compound; system; functional; remark; migration barrier into a neighboring Mo vacancy [eV]
Nb substituted at the Mo position in non-crystalline MoN; arithmetic mean over sites; r²SCAN; "not checked against measurements; a learned potential made the glass; sites were chosen for an easy hop of the host's atom"; 0.92